DFT results

tetragonal PbTiO$_3$, zinc at an interstitial site (Zn$_{i}$) by DD-RSH-CAM → r$_{min}$(Zn–O), charge state q = +2 1.97 angstrom, r$_{min}$(Zn–O), charge state q = +1 1.97 angstrom